Heusler GaVRu2
functional: r²SCAN
calculated band gap: 0.00 eV

sulvanite-type TaCu3Te4
functional: HSE
calculated band gap: 1.73 eV